DFT results

## orthorhombic Ga<sub>2</sub>NbTiHf<sub>2</sub> (Pmc2<sub>1</sub>)
DFT (r2SCAN) results
volume: 18.4 Å³ per atom

## MnCoIr2 (P4/mmm)
DFT (r2SCAN) results
volume: 13.2 Å³ per atom

## monoclinic WRhYO<sub>6</sub> (P2<sub>1</sub>)
DFT (r2SCAN) results
volume: 12.3 Å³ per atom

## NbNi3Se5 (Pnma)
r2SCAN+rVV10 results
volume: 17.5 Å³ per atom